Computed values

Crystal & System & Theory & Remark & Result \\
\hline
amorphous GeS2 & one H2 molecule, at one cell's bottleneck, centred 2.47 Å from the nearest atom of the undisturbed glass, closest contact H to S 2.48 Å, at the transition state & r2SCAN+rVV10 & a learned potential made the glass & harmonic wavenumber of the guest with the glass held still (highest mode) 4330 cm-1; harmonic wavenumber of the guest with the glass held still (2nd highest mode) 510 cm-1; harmonic wavenumber of the guest with the glass held still (3rd highest mode) 350 cm-1; harmonic wavenumber of the guest with the glass held still (4th highest mode) 300 cm-1; harmonic wavenumber of the guest with the glass held still (5th highest mode) 210 cm-1 \\
the aqueous cleavage of the Si-O bond of Si(OSiH3)(OH)2-OSiH3 (a cluster model of SiO2) by water (helped by H2PO4⁻) & 3 further explicit waters, etchant at 1 mol/L, an alternative to the lowest path found, associative path & PBE0-D3(BJ)/SMD//B3LYP-D4 & this method missed its lab check & Gibbs energy barrier at 25 °C (largest rise from the reactants or any minimum reached first) 63.5 kJ/mol \\